Simulation summary

## AlMgRbS3 in Cmcm, No. 63
r2SCAN meta-GGA results
nearest neighbours (Al–S): 2.20 Å
nearest neighbours (Mg–S): 2.60 Å
nearest neighbours (Rb–S): 3.37 Å

## ordered CaAs0.5P0.5 in P-6m2, No. 187
r2SCAN+rVV10 results
nearest neighbours (P–P): 2.35 Å
nearest neighbours (As–As): 2.60 Å
nearest neighbours (Ca–P): 2.85 Å
nearest neighbours (Ca–As): 2.91 Å

## BaBiCuSb in P4/nmm, No. 129
r2SCAN+rVV10 results
nearest neighbours (Cu–Sb): 2.63 Å
nearest neighbours (Bi–Bi): 3.22 Å
nearest neighbours (Ba–Sb): 3.51 Å

## PuP2IO8 in C2/m
r2SCAN+U results
nearest neighbours (P–O): 1.52 Å
nearest neighbours (I–O): 2.08 Å
nearest neighbours (Pu–O): 2.22 Å

## Dy3Fe2Si3 in Cmcm
r2SCAN meta-GGA results
nearest neighbours (Fe–Si): 2.37 Å
nearest neighbours (Dy–Si): 2.89 Å

## Ba2GaTaO6 in R-3m
r2SCAN meta-GGA results
nearest neighbours (Ga–O): 1.93 Å
nearest neighbours (Ta–O): 1.98 Å
nearest neighbours (Ba–O): 2.73 Å

## AlBiCaO4 in Cmcm, No. 63
r2SCAN meta-GGA results
nearest neighbours (Al–O): 1.73 Å
nearest neighbours (Bi–O): 2.21 Å
nearest neighbours (Ca–O): 2.33 Å

## AgLaSn2Te4 in P2/m, No. 10
r2SCAN+rVV10 results
nearest neighbours (Ag–Te): 3.11 Å
nearest neighbours (Sn–Te): 3.14 Å
nearest neighbours (La–Te): 3.19 Å

## FeZn11Zr in C2/m, No. 12
r2SCAN meta-GGA results
nearest neighbours (Fe–Zn): 2.49 Å
nearest neighbours (Zn–Zn): 2.51 Å
nearest neighbours (Zr–Zn): 3.01 Å

## V5Ru6In in Immm
r2SCAN meta-GGA results
nearest neighbours (V–Ru): 2.55 Å
nearest neighbours (Ru–In): 2.69 Å

## FeNiPt2 in P4/mmm, No. 123
r2SCAN meta-GGA results
nearest neighbours (Ni–Pt): 2.64 Å
nearest neighbours (Fe–Pt): 2.67 Å

## AlGa4La2Ni3 in P-4m2, No. 115
r2SCAN meta-GGA results
nearest neighbours (Ni–Ga): 2.44 Å
nearest neighbours (Ga–Al): 2.55 Å
nearest neighbours (La–Ni): 3.19 Å